Formula & Symmetry & Case & Method & Remark & Result \\
\hline
V2Pt3Zn & P4/mmm & (110) surface, 5.8 Å film & BEEF-vdW & doubtful: it includes the strain energy of another functional's geometry & surface energy 2.14 J/m2 \\
ZrTiSnS6 & P3m1 & neutral H interstitial, 36-atom cell & BEEF-vdW & doubtful: the moment doesn't fit the electron count, so bands are partly filled on this k-mesh & net spin moment of the cell 0.557 μB; largest spin moment on one atom 0.082 μB \\